First-principles data

crystal  space group  theory  result
SrAlSiN3  P21  r2SCAN shifted to the HSE06 gap  n∞ 2.08; high-frequency dielectric constant ε∞ 4.31; refractive index at 589 nm 2.12; long-wavelength birefringence 0.055; Δn at 589 nm 0.064; Abbe number Vd 34
Bi2PdLa  I4/mmm  r2SCAN+rVV10  Bader partial charge averaged over La sites 1.50 e; Bader partial charge averaged over Pd sites -0.64 e; Bader partial charge averaged over Bi sites -0.43 e